formula; system; functional; remark; result
elementary step Ru(acac)2(CO)2* → Ru(CH3C(O)CHC(CH2)O)(acac)(CO)2* + H* on Ru(10-15) with 10.6 B nm⁻² preadsorbed; 1.69 nm² cell, acac: acetylacetonate; rev-vdW-DF2; "this method missed its lab check on clean surfaces' barriers; the surface itself rearranges; the search may have missed a lower arrangement of the layer"; energy barrier for the surface reaction from the adsorbed initial state 0.44 eV
cleavage of hydrogen from surface-bound CHCHNH2, with CHCHNH and H both staying adsorbed, on Ni2Al3(10-11) terminated by aluminum; -; rev-vdW-DF2; this method missed its lab check; energy barrier for the surface reaction from the adsorbed initial state 0.94 eV
Hf(HF)(NH)F(ads) → Hf(NH)F(ads) + HF(ads) on mixed-terminated (Hf/N) HfN(100); -; RPBE//rev-vdW-DF2; "freeing the products takes more than this barrier; a reactant or product has no intact minimum"; energy barrier for the surface reaction from the adsorbed initial state 0.15 eV
the reaction MoH2Cp2* → MoHCp2* + H* on Mo(111); -; RPBE//rev-vdW-DF2; "an adsorbate's ring lies on the surface, and has nearly left its metal; it probably has a faster way to split"; energy barrier for the surface reaction from the adsorbed initial state 0.01 eV
reaction Ni(CH2CHCH2)(Cp)* → Ni(CH2CHCH)(Cp)* + H* on Ni/Si-terminated NiSi(111) precovered with 2.6 N(CH3)2 per nm²; slab cell with a surface area of 1.16 nm²; r2SCAN+rVV10//rev-vdW-DF2; "the same calculation in rev-vdW-DF2 missed its lab check on clean surfaces' barriers; the layer rearranges into a higher form than its reference, and a lower one may exist; the barrier may be too low, as DFT didn't follow the whole path"; energy barrier for the surface reaction from the adsorbed initial state 1.28 eV
the reaction NbI5* → NbI4* + I* on Si-terminated NbSi2(10-12) precovered with 6.5 CH3 per nm²; 1.53 nm² cell; rev-vdW-DF2; "this method missed its lab check on clean surfaces' barriers; the surface itself rearranges; includes a transfer of charge that depends on the cell, and is probably overstated; the barrier may be far too high, as the path may not begin at the reactant's lowest pose; the layer rearranges into a higher form than its reference, and a lower one may exist; may include a further rebuilding of the surface"; energy barrier for the surface reaction from the adsorbed initial state 1.97 eV
elementary step Al(CH3)2F* + * → Al(CH3)2* + F* on Pt(111); -; optB88-vdW//rev-vdW-DF2; "the same calculation in rev-vdW-DF2 missed its lab check; a bond is so stretched that an adsorbate may be little more than its pieces; the barrier may be far too high, as the path may not begin at the reactant's lowest pose; a reactant or product has no intact minimum"; energy barrier for the surface reaction from the adsorbed initial state 1.63 eV
reaction SiH2Cl2* → SiH2Cl* + Cl* on Ru/Si-terminated CsCl-type RuSi(110) precovered with 12.3 O per nm²; slab cell with a surface area of 0.97 nm²; RPBE//rev-vdW-DF2; "the surface itself rearranges; it may split as it lands; the layer has a lower arrangement that the search missed; the layer rearranges into a higher form than its reference, and a lower one may exist; the search may have missed a lower arrangement of the layer; may include a further rebuilding of the surface; only an estimate, as no saddle converged; the reactant is unbound in this method, so this means little"; energy barrier for the surface reaction from the adsorbed initial state 2.79 eV
the reaction SiBr2CH3* → CH3* + SiBr2* on Mo/Si-terminated tetragonal MoSi2(110); -; rev-vdW-DF2; this method missed its lab check; energy barrier for the surface reaction from the adsorbed initial state 1.50 eV
surface dissociation step Al(C2H5)2F* + * → Al(C2H5)2* + F* on Al/Ru-terminated RuAl(110); -; optB88-vdW//rev-vdW-DF2; "the same calculation in rev-vdW-DF2 missed its lab check; the top lies below the separated reactants or products"; "energy barrier for the surface reaction from the adsorbed initial state 0.50 eV; apparent activation energy relative to the gas-phase reactant -1.51 eV"
hfac loss from BOC(CF3)(CHC(CF3)(O))* to give B* and hfac* on Rh(100); hfac: hexafluoroacetylacetonate; rev-vdW-DF2; this method missed its lab check; energy barrier for the surface reaction from the adsorbed initial state 1.04 eV
(CH3)2NNH2* → CH3N(CH2)NH2* + H* on EtCp-precovered Ir(111) (1.9 EtCp/nm²); slab cell with a surface area of 1.61 nm²; optB88-vdW//rev-vdW-DF2; the same calculation in rev-vdW-DF2 missed its lab check on clean surfaces' barriers; energy barrier for the surface reaction from the adsorbed initial state 0.82 eV
reaction Cu(hfac)(cod)* → Cu(hfac)* + cod* on Al-terminated θ-CuAl2(001) precovered with 1.6 hfac per nm²; 1.83 nm² cell, cod: 1,5-cyclooctadiene, hfac: hexafluoroacetylacetonate; RPBE//rev-vdW-DF2; "the surface itself rearranges; the layer rearranges into a higher form than its reference, and a lower one may exist; an adsorbed state may be short-lived; it may split as it lands; the barrier may be far too high, as the path may not begin at the reactant's lowest pose; further bonds break past the saddle; the reactant is unbound in this method, so this means little"; energy barrier for the surface reaction from the adsorbed initial state 1.24 eV
AlH(CH3)2* dissociation to Al(CH3)2* and H* on the Al/Ni-terminated NiAl(110) surface with 22.4 preadsorbed Ni atoms per nm²; slab cell with a surface area of 0.94 nm²; RPBE//rev-vdW-DF2; "the surface itself rearranges; the program warned about an electronic state; the layer rearranges into a higher form than its reference, and a lower one may exist; an adsorbed state may be short-lived; it may split as it lands"; energy barrier for the surface reaction from the adsorbed initial state 0.76 eV
reaction cyclo[CCHCHCHCH]* → CHCHCHCHC* on Si-terminated HfSi(210) (axes b < c < a); -; optB88-vdW//rev-vdW-DF2; "the same calculation in rev-vdW-DF2 missed its lab check; a much lower path may exist"; energy barrier for the surface reaction from the adsorbed initial state 1.85 eV
the reaction Ni(CH2CHCH2)(Cp)* → Ni(CH2CHCH2)* + (Cp)* on Si-terminated NiSi2(111) precovered with 5.2 I per nm²; 1.15 nm² cell; optB88-vdW//rev-vdW-DF2; "the same calculation in rev-vdW-DF2 missed its lab check on clean surfaces' barriers; DFT didn't follow the whole path"; energy barrier for the surface reaction from the adsorbed initial state 0.97 eV